Calculated properties

bare (0001)-oriented cobalt surface, surface Co atom (bonded to 9 Co, and to Cl and Sn of the adsorbate; 0.1 Å above the adsorbate-free surface's top heavy atom) beside reacted SnCl4 (split into Sn (on Co) and 4 × Cl (on Co)), adsorbed at a surface density of 1.19 × 10¹⁴ per cm²; r²SCAN ΔSCF on r²SCAN+rVV10 geometries (remark: its lab check passed, but had no case like this; its calibration, in a metal, may not carry over; other products may be lower; about the mean of a spin-split line); binding energy of the Co 2p3/2 photoemission line (zero at the Fermi level, calibrated using one measured line) 778.27 eV
bare CoSi2(111), ending in a Si-Co-Si trilayer, surface Co atom (bonded to 6 Si, and to Cl and W of the adsorbate; 0.5 Å below the adsorbate-free surface's top heavy atom) beside reacted WOCl4 (split into Cl2OW (on Co and Si), Cl (on Si) and Cl (on Co and Si)), coverage 0.91 per nm²; r²SCAN ΔSCF on r²SCAN+rVV10 geometries (remark: its lab check passed, but had no case like this; its calibration, in a metal, may not carry over; other products may be lower); binding energy of the Co 2p3/2 photoemission line (zero at the Fermi level, calibrated using one measured line) 778.23 eV